First-principles data

According to r2SCAN, a (100)-oriented surface of Al1 As3 Ga2 [C2, #5] (12.0 Å film) has a valence band maximum below the vacuum level of 5.30 eV.
According to PBEsol+DMFT, a (100)-oriented surface of Mn1 Pt7 Si2 [I4/mmm, #139] (3.9 Å film) (remark: not the ground state) has a computed VBM–CBM gap of 0.00 eV.
According to PBEsol, the neutral V<sub>Ga</sub> defect (site 1 of 3) in Ga4 Si1 Sr2 Zn3 [P-4m2, #115] (30-atom cell) has an average DOS within approximately ±0.4 eV of the Fermi level of 0.336 states/eV per atom.
According to HSE12s, AlIn2Ga3As2Sb4 [C222] (remark: doubtful: the cell and its end members may not have kept one structure) has an energy relative to the composition-weighted average of In<sub>3</sub>Ga<sub>3</sub>As<sub>2</sub>Sb<sub>4</sub> and Al<sub>3</sub>Ga<sub>3</sub>As<sub>2</sub>Sb<sub>4</sub> in their C222 forms of 8.885 meV per atom.
According to PBEsol, a film, in (100) orientation, of Al1 Si2 Zr2 (about 8 Å thick (on the ordered crystal's own axes), with Ga for the outermost Al) has an E<sub>vac</sub> − E<sub>F</sub> of 4.15 eV.
At the SOGGA level, O8 Si3 W1 [Immm, #71] shows an E<sub>f</sub> of -2.38 eV atom⁻¹.
At the HSE06 level, Co2 Ni5 Pt2 [C2/m, #12] (remark: doubtful: it relaxed to a cell whose proportions differ from the given one's by over 8%) shows a computed VBM–CBM gap of 0.00 eV.
At the HSE06 level, a (110)-oriented surface of C1 La6 N2 [P-1, #2] (9.2 Å film) shows an E<sub>vac</sub> − E<sub>F</sub> of 2.56 eV.
At the vdW-DF3-opt2 level, the neutral Ti<sub>Si</sub> defect (3-fold site) in Co1 Sc1 Si2 Ti1 [C2/m, #12] (30-atom cell, from the pure elements) (remark: doubtful: it includes the strain energy of another functional's geometry) shows a formation energy E<sub>f</sub> of 2.18 eV.
At the N12 level, the neutral Rh<sub>Au</sub> defect in Au1 In4 Rh5 [P4/mmm, #123] (40-atom cell) shows an average DOS within approximately ±0.4 eV of the Fermi level of 0.648 states/eV per atom.
According to PBEsol, a (110)-oriented surface of Cu1 Ga1 Ir1 Pd1 [F-43m, #216] (4.2 Å film) has a computed VBM–CBM gap of 0.00 eV.
At the GW (G0W0 from HSE06) level, ScBiSb2S6 [Cm] shows a computed VBM–CBM gap of 1.49 eV.
According to SevenNet-l3i5+D3(BJ) (machine-learned potential), the neutral V<sub>K</sub> defect (next to 2 F and 4 H) in F1 H3 K4 [I4/mmm, #139] (32-atom cell, from the pure elements) has a formation energy E<sub>f</sub> of 2.23 eV.
At the r²SCAN+rVV10 level, a 2D sheet of lead(II) oxide [P6<sub>3</sub>mc, #186] (2 layers) (remark: doubtful) shows an electron affinity χ of 2.36 eV.
At the r2SCAN level, a (11-20)-oriented surface of Co4 Ni2 Pt1 [R3m, #160] (3.8 Å film) shows an average nearest-neighbor distance ⟨d<sub>NN</sub>⟩ of 2.337 Å, a slab thickness between the outermost nuclei of 2.848 Å and a minimum atomic pair distance r<sub>min</sub> of 2.174 Å.
At the PET-OMat-S+D3(BJ) (machine-learned potential) level, Au1 Ga1 Te3 [P-1, #2] shows a lowest ω<sub>opt</sub>(Γ) (< 0 if imaginary) of 40.08 cm⁻¹.
According to r2SCAN, Li4 O4 Pt1 [I4/m, #87] (remark: doubtful: a missing or small moment may come from starting with too little spin, or none) has a computed VBM–CBM gap of 0.00 eV.
According to BEEF-vdW, a (100)-oriented surface of Ge2 Ti2 V1 [P4/mbm, #127] (9.8 Å film) has a net magnetic moment μ of 0.30 μB/atom.
According to mBEEF, Cu1 Mg4 Zn1 [I422, #97] (remark: doubtful: it includes the strain energy of another functional's geometry) has an E<sub>f</sub> of -0.13 eV atom⁻¹.
At the r²SCAN+rVV10 level, a (0001)-oriented surface of cobalt [R-3m, #166] (14.7 Å film) (remark: doubtful: it includes the strain energy of another functional's geometry) shows a specific surface energy of 2.60 J/m^2. In experiments on Co (phase not stated), the mean surface energy is 2.282 J/m² (high temperature, printed temperature unit doubtful).
At the LDA level, the Pb<sub>Cr</sub> defect (4-fold site) in C6 Cr23 [Fm-3m, #225] (1 in 23) shows an average DOS within approximately ±0.4 eV of the Fermi level of 0.922 states/eV per atom.
According to r2SCAN, Br substituting for F in LiSrCuF6 [P312] (1 in 18) has a computed maximum bandgap in the neighbourhood of the Fermi energy of 4.940 eV and a computed energy of the lowest unoccupied state relative to the highest occupied state of 0.914 eV.
According to LDA, RbBr [R3m] has a computed VBM–CBM gap of 4.08 eV. As measured, RbBr (rocksalt, Fm-3m) has a band gap of 7.4 eV.
At the PBEsol level, the neutral V<sub>La</sub> defect in La2 O6 Pt1 Zn1 [R-3, #148] (30-atom cell) (remark: doubtful: the moment doesn't fit the electron count, so bands are partly filled on this k-mesh) shows a total magnetization of the cell of 2.486 μB and a maximum atom-resolved spin moment of 0.481 μB.